crystal  space group  theory  result
IrPdAl₂  P4/mmm  r²SCAN  CIELAB lightness L* 74; a* coordinate in CIELAB color space 3; color parameter b* 16; CIELAB chroma C* 16
LiMnIrO6  C2  r²SCAN shifted to the HSE06 gap  static refractive index n(0) 4.35; electronic contribution to the dielectric constant 18.9; real part of the complex refractive index at 589 nm 2.56; birefringence Δn at long wavelengths 1.916; birefringence (λ = 589 nm) 0.084; direct absorption onset at α = 1 μm⁻¹ 0.84 eV
CuZnF5  C2/c  r²SCAN  mean Cu Bader volume 7.0 Å³; mean Zn Bader volume 8.6 Å³; mean F Bader volume 13.3 Å³
Y₂CoRuSi₂  P4̄m2  r²SCAN  minimum Co–Si interatomic distance 2.38 Å; minimum Ru–Si interatomic distance 2.38 Å; minimum Y–Co interatomic distance 2.95 Å
Sc₄Au₂ZnGa  R3̄m  r²SCAN  real part of the relative permittivity at 633 nm 4.8; dielectric loss factor ε″ at 633 nm wavelength 12
LuBi(BO₃)₂  R3̄  r²SCAN  minimum B–O interatomic distance 1.38 Å; minimum Lu–O interatomic distance 2.22 Å; minimum Bi–O interatomic distance 2.39 Å
BaAg₆As₂  P4/mmm  r²SCAN  real part of the relative permittivity at 633 nm -2.0; dielectric loss factor ε″ at 633 nm wavelength 9.2
K-phase YSiO₂N  C2/c  r²SCAN  non-SOC r2SCAN band gap 4.79 eV